Calculated properties

Rb2AgRhCl6 (Fm-3m)
functional: GGA-PBEsol
directional harmonic mean hole mass ⟨1/mh*⟩⁻¹: 2.431 m_e